According to PBEsol, SrBa2As2 (P-3m1) has an elastic constant C<sub>33</sub> of 47.31 GPa, an elastic constant C<sub>44</sub> of 18.88 GPa, a ν<sub>VRH</sub> of 0.324, a polycrystalline P-wave velocity of 3.274 km s⁻¹, an isotropic aggregate V<sub>S</sub> of 1.671 km s⁻¹ and a Debye temperature from elastic constants of 170.5 K.
At the r2SCAN level, CaBiSe2Br (C2/m) shows a shortest Se–neighbor distance in the first coordination shell of 2.721 Å and a first-shell Se bond distance (max.) of 3.172 Å.
According to PBEsol, CrPd<sub>5</sub>Cu<sub>2</sub> (I4/mmm) (remark: not the ground state) has an average DOS within approximately ±0.2 eV of the Fermi level of 1.018 states/eV per atom, a near-E<sub>F</sub> spin polarization of 41.52 %, a G<sub>Hill</sub> of 68.95 GPa, an isotropic Young's modulus in the Voigt–Reuss–Hill (VRH) scheme of 184.3 GPa, an elastic constant C<sub>11</sub> of 258.0 GPa and an elastic constant C<sub>12</sub> of 142.0 GPa.
At the HSE06 level, rubidium lead iodide (RbPbI<sub>3</sub>) (R-3c) shows a theoretical E<sub>gap</sub> of 2.41 eV.